{"compound": "4H-silicon carbide", "system": "silicon-site arsenic adjacent to silicon-site scandium (As_{Si}–Sc_{Si}), 4H, charge 0, sites Si[4 C, 1.89–1.90 Å] and Si[4 C, 1.88–1.89 Å]", "method": "r2SCAN meta-GGA", "remark": "such values missed their lab check", "initial-state C 1s binding-energy shift from the perfect crystal (one atom 1.2 Å from the defect's centre) [eV]": -0.01, "initial-state C 1s binding-energy shift from the perfect crystal (mean over 2 atoms 2.5 Å from the defect's centre) [eV]": 0.88, "initial-state C 1s binding-energy shift from the perfect crystal (mean over 2 atoms 2.6 Å from the defect's centre) [eV]": -1.01, "initial-state Si 2p binding-energy shift from the perfect crystal (mean over 2 atoms 2.7 Å from the defect's centre) [eV]": 0.00, "initial-state C 1s binding-energy shift from the perfect crystal (one atom 3.4 Å from the defect's centre) [eV]": 0.80, "initial-state C 1s binding-energy shift from the perfect crystal (one atom 3.5 Å from the defect's centre) [eV]": -1.08}